DFT results

Compound & Space group & Functional & Remark & E_form [eV per atom] \\
\hline
ordered Cs0.5Li0.5AgTe & P-3m1, No. 164 & r2SCAN+D3(BJ) & - & -0.70 \\
ordered K0.5Rb0.5AlS2 & Pm, No. 6 & r2SCAN+D3(BJ) & doubtful: it relaxed to a cell whose proportions differ from the given one's by over 8% & -1.53 \\
ordered WS1.25Se0.75 & P3m1, No. 156 & r2SCAN+D3(BJ) & - & -0.85 \\
MnCo5Pt2 & I4/mmm, No. 139 & r2SCAN+rVV10 & - & -0.18 \\